DFT-HSE06 gives Zr on Hf's site next to a vacancy of O in monoclinic HfO2 (P21/c) (charge -1, spin 1/2, on the O site with 4 Hf at a mean 2.20 Å, about C1 symmetry, nucleus: O with 4 Hf at 2.12 to 2.26 Å, 3.89 Å from the atom with the most spin) a p-projected spin magnetization within the atom's PAW sphere of 0.010 electrons.

DFT-HSE06 gives a substitutional chromium impurity at the aluminum site in sapphire (Al₂O₃) (charge +2, spin 1/2, about C1 symmetry, nucleus: O with 1 Cr at 1.78 Å and 3 Al at 1.92 to 2.16 Å, 1.78 Å from the atom with the most spin) a p-projected spin magnetization within the atom's PAW sphere of -0.026 electrons.

DFT-HSE06 predicts that the complex formed by a hydrogen interstitial and a substitutional boron impurity at the magnesium site in cubic MgO (Fm-3m, No. 225) (charge +1, spin 1/2, about Cs symmetry, nucleus: O with 1 H at 1.15 Å and 5 Mg at 2.12 to 2.14 Å, 2.62 Å from the atom with the most spin) (remark: this charge is never the stable one) has a p-projected spin magnetization within the atom's PAW sphere of 0.127 electrons.

DFT-HSE06 gives Al on Si's site next to interstitial Na in alpha-quartz SiO2 (P3221) (charge -1, spin 1/2, about C1 symmetry, nucleus: O with 2 Si at 1.59 to 1.71 Å, 1.71 Å from the atom with the most spin) (remark: this charge is never the stable one) a p-projected spin magnetization within the atom's PAW sphere of 0.066 electrons.